compound & functional & remark & result \\
\hline
monoclinic AlNbO$_4$(001) covered by hexagonal GaS(0001) & r²SCAN+rVV10 & - & work of separation (WoS) 0.298 J/m^2; shortest distance across the interface 3.17 Å; interfacial dipole energy -0.190 eV \\
cubic CuI(100) covered by bct In(001), lattice match 4 & r²SCAN+rVV10 & this method failed a lab check: work of separation & work of separation (WoS) 0.545 J/m^2 \\
orthorhombic Sb$_2$S$_3$(100) covered by hexagonal ZnO(11$\bar{2}$0) & r²SCAN+rVV10 & - & work of separation (WoS) 0.490 J/m^2; shortest distance across the interface 2.34 Å; interfacial dipole energy 0.00400 eV \\
trigonal SnS$_2$(0001) covered by monoclinic TaTe$_2$(20$\bar{1}$) & r²SCAN+rVV10 & this method failed a lab check: work of separation & work of separation (WoS) 0.296 J/m^2 \\
cubic LaP(100) covered by cubic BaSnO$_3$(100) & r²SCAN+rVV10 & - & work of separation (WoS) 2.92 J/m^2; shortest distance across the interface 2.48 Å; interfacial dipole energy 0.139 eV \\
P-3m1 TiTe2(0001) on Pnnm CuSe2(010) & r²SCAN+rVV10 & - & work of separation (WoS) 0.302 J/m^2; shortest distance across the interface 3.38 Å; work function of TiTe$_2$ minus that of CuSe$_2$ -0.210 eV \\
cubic BeS(100) covered by tetragonal LiOH(001) & r²SCAN+rVV10 & - & work of separation (WoS) 1.28 J/m^2; shortest distance across the interface 1.71 Å; interfacial dipole energy -4.58 eV \\
Fm-3m LiCl(100) on I-42m Ag2ZnSnS4(001), fit 2 & r²SCAN+rVV10 & - & work of separation (WoS) 0.281 J/m^2; shortest distance across the interface 2.84 Å; interfacial dipole energy -0.658 eV \\